First-principles data

r2SCAN+rVV10 gives the reaction HfCp(NMe2)3 → C11H22HfN3* + H* (by C-H scission; HfCp(NMe2)3 = (cyclopentadienyl)tris(dimethylamido)hafnium) at a full inhibitor layer of iodoethane (bound by EtI → C2H4* + I* + ½ H2; 2.7 per nm²) on clean tungsten (110) surface (1.48 nm² cell) (remark: an unconfirmed saddle; the inhibitors move aside, over an unknown barrier) a Bader charge of the reacting W atom at the transition state of 0.18 e, a Bader charge of the reacting C atom at the transition state of 0.57 e and a Bader charge of the reacting H atom at the transition state of -0.44 e.